Computed values

[r2SCAN with HSE06 band edges] molybdenum contact to F-terminated diamond(100) (remark: this method failed its lab check): n-SBH = 0.65 eV, p-SBH = 4.65 eV
[r2SCAN with HSE06 band edges] dititanium nitride contact to InAlAs2(110) (remark: this method failed its lab check): n-SBH = 0.43 eV, p-SBH = 0.93 eV
[r2SCAN with HSE06 band edges] Ti2Pd on AlP(110) (remark: this method failed its lab check): n-SBH = 0.45 eV, p-SBH = 1.81 eV
[r2SCAN] H interstitial at the C49-TiSi2(131)/Si(111) interface, impurity sheet density 1.3×10¹⁴ cm⁻² (remark: an idealized interface; this method failed its lab check): electron Schottky barrier height = 0.65 eV, hole Schottky barrier height = 0.13 eV
[r2SCAN+rVV10 with HSE06 band edges] B2 thorium monotelluride (100) on top of tetragonal zinc gallium selenide (100) (remark: this method failed a lab check: a barrier's change between two metals on one substrate): n-SBH = 0.78 eV, p-SBH = 1.65 eV
[r2SCAN with HSE06 band edges] AuPb2 on 6H-SiC(0001) (remark: this method failed its lab check): n-SBH = 1.31 eV, p-SBH = 1.60 eV
[r2SCAN] Al(001) contact on Si(001) with interfacial Si replaced by S, impurity sheet density 1.69×10¹⁴ cm⁻² (remark: a lone dopant may differ; an idealized interface; this method failed its lab check): electron Schottky barrier height = 0.25 eV, hole Schottky barrier height = 0.53 eV
[r2SCAN with HSE06 band edges] niobium digermanide contact to InGaAs2(110) (remark: this method failed a lab check: a barrier's change between two contacts on one III–V crystal; this method failed a lab check: a barrier's change between two nitrides or other such compounds on Si or Ge): n-SBH = -0.07 eV, p-SBH = 0.58 eV